According to r2SCAN, MgHf5Rh6 [Immm, #71] has an unscreened free-carrier plasma energy ħω_p of 4.02 eV, a minimum unscreened ħω_p over polarizations of 2.91 eV, a ħω of the lowest plasmon of 12.83 eV, a localised surface plasmon Q factor (−ε1/ε2) for 633 nm light of 0.13, a solar absorptance αs (opaque) of 43 % and a T_vis of a 10 nm film of 43 %.
According to r2SCAN, LaPtZnGe2 [I-4m2, #119] has an unscreened free-carrier plasma energy ħω_p of 4.17 eV, a minimum unscreened ħω_p over polarizations of 3.67 eV, a ħω of the lowest plasmon of 15.07 eV, an interband absorption edge of 0.34 eV, a solar absorptance αs (opaque) of 46 % and a T_vis of a 10 nm film of 25 %.